First-principles data

crystal & space group & functional & volume [Å³/atom] \\
\hline
K$_{2}$InPuF$_{8}$ & I$\bar{4}$m2, no. 119 & DFT (r2SCAN) & 15 \\
Ti2Mo4Al3C3 & C2/c & DFT (r2SCAN) & 13 \\
TlCuPu$_{2}$Se$_{4}$ & Cmcm, no. 63 & r²SCAN+rVV10 & 26 \\
SrCaGa & Pnma, no. 62 & DFT (r2SCAN) & 34 \\